DFT results

Crystal; Case; Method; Remark; NQCC C_Q for ¹⁷O [MHz]
amorphous InGaZnO4 generated with a cooling rate of 3 K/ps; O atom (bonded to 3 In and 1 Ga at 1.94 to 2.24 Å), defect-free, melt-quenched sample 4; r2SCAN with semicore states; "such values missed their lab check; a learned potential made the glass"; 1.37